DFT results

When CrO3 in Ama2 is calculated with optB88-vdW, the calculated smallest direct gap is 1.864 eV. Measurements on it find a band gap of 2.0 eV.
When NbWAl6 in P4/mmm (at 12 GPa) is calculated with DFT-r2SCAN, the lowest optical phonon at the zone centre (negative if imaginary) is 140.4 cm⁻¹.
When Al4PAs2Sb in Pm (-0.75% (010) biaxial strain) is calculated with PET-OMAD-S (machine-learned potential) (remark: without LO-TO splitting), the top optical phonon is 418 cm-1.
We ran PBE+U on Li2PdFeF7 in Imma and found that its energy of formation is -2.4 eV/atom.